Calculated properties

Task: estimate the LDA (VWN) result for Co2PtPd (space group P4/mmm) (spins alternating (100) planes).
Answer: density of states within about 0.4 eV of the Fermi level 1.706 states/eV per atom and largest spin moment on one atom 1.709 μB

Q: What does LAK give for cubic perovskite SrNbO3 (+0.8% (111) biaxial strain)?
A: The density of states within about 0.2 eV of the Fermi level is 0.249 states/eV per atom.